Simulation summary

We ran HSE06@PBE on tetragonal MgCdGe₂P₄ [I4̄] (+2.4% biaxial strain in the (001) plane) and found that its calculated E_g^dir is 1.880 eV.